First-principles data

r²SCAN predicts that Al<sub>3</sub>EuO<sub>7</sub>Sr (Cmm2, no. 35) has a spontaneous magnetization of 0.44 T.
r²SCAN gives Ca3Rh8In (R3m) an intraband plasma frequency of 4.14 eV, a v<sub>F</sub>,rms of 3.59 ×10⁵ m/s, a ρ<sub>0</sub> × λ of 11.0 ×10⁻¹⁶ Ω m², a lowest plasma frequency ω<sub>p</sub> of 3.91 eV, a ħω_p (max) of 4.26 eV and a ρλ along the most favorable axis of 10.5 ×10⁻¹⁶ Ω m².